DFT results

1. GB diffusion of F in bcc W (along the Σ5(210)[001] STGB): RPBE (remark: the same calculation in r2SCAN missed its lab check) E_segr vs the solute in its ground-state site in bulk W (<0 = bound) -3.14 eV